Computed values

Compound & Symmetry & System & Theory & Remark & Result & experimental value \\
\hline
Hf$_4$NbC$_3$N$_2$ & Imm2, no. 44 & - & PET-OMAD-S (machine-learned potential) & - & volume 11.7 Å³/atom & - \\
PtCu5 & C2/m & (100) surface, 20.9 Å film & AM05 & - & density of states within about 0.2 eV of the Fermi level 0.329 states/eV per atom & - \\
Ru$_2$GeSi & P2$_1$, no. 4 & - & PW91 & doubtful: it includes the strain energy of another functional's geometry & energy of formation -0.41 eV/atom & - \\
PtNiCuAl$_3$ & P4mm, no. 99 & (110) surface, 6.3 Å film & PBEsol & - & surface energy 1.34 J/m2 & - \\
NbWTe4 & P-6m2 & neutral Nb interstitial, 24-atom cell & rev-vdW-DF2 & - & density of states within about 0.4 eV of the Fermi level 0.552 states/eV per atom & - \\
In$_6$Se$_5$S & Cm, no. 8 & - & PBE+D3(BJ) & - & mean spacing of the layers 8.266 Å & - \\
NiSi$_2$ & Fm-3m, no. 225 & (111) surface, 6.2 Å film & PBEsol & - & surface energy 1.26 J/m2 & - \\
zinc-blende GaSb & - & - & r2SCAN & doubtful: it includes the strain energy of another functional's geometry & energy of formation -0.23 eV/atom & formation enthalpy = -41.8 kJ/mol, or -0.217 eV/atom (298 K) \\
beta-Si$_3$N$_4$ & - & (0001) surface, 7.3 Å film & PBE0@PBE & - & ionization energy 7.06 eV & - \\
TaNb2W3C5 & Cm & - & r2SCAN & doubtful: it includes the strain energy of another functional's geometry & energy of formation -0.32 eV/atom & - \\
Mn$_2$V$_2$O$_7$ & C2/m, no. 12 & - & LDA & - & bulk modulus 142 GPa & - \\
Co$_{2}$CeSi$_{2}$ & I4/mmm, No. 139 & neutral missing Ce atom, 25-atom supercell, referenced to the pure elements & r2SCAN & - & defect formation energy 4.35 eV & - \\